First-principles data

Compound & Space group & Case & Functional & Fraction of the mode's kinetic energy on one C atom 1.52 Å from the defect C (larger fraction of 2 such atoms) & Fraction of the mode's kinetic energy on one C atom 1.48 Å from the defect C (larger fraction of 2 such atoms) & Fractional contribution to the mode kinetic energy from the lesser contributor of 2 carbon atoms 1.52 Å from the defect's carbon & Fractional contribution to the mode kinetic energy from a C atom in the neighbourhood of the defect & Fractional contribution to the mode kinetic energy from the lesser contributor of 2 carbon atoms 1.48 Å from the defect's carbon \\
\hline
4H-silicon carbide & P6$_{3}$mc & C–C defect pair ($\mathrm{C_{Si}}$–$\mathrm{C_{i}}$), 4H polytype, charge +1, Cs symmetry, local vibrational mode: the 6th highest of 7, mostly of atoms other than the defect's C and C, in a phonon gap & DFT (r2SCAN) & 0.20 & 0.18 & 0.16 & 0.07 & 0.04 \\